Simulation summary

[HSE06] cubic BN, boron-site vacancy neighboring silicon substituting for boron, charge -1, spin 1/2, about Cs symmetry, nucleus: B with 4 N at 1.52 to 1.59 Å, 1.52 Å from the atom with the most spin (remark: in a test radical the isotropic part was over 25% off the all-electron value): isotropic component of the boron-11 hyperfine interaction = -20.2 MHz, dipolar hyperfine coupling T of ¹¹B (A∥ = a_iso + 2T) = 3.09 MHz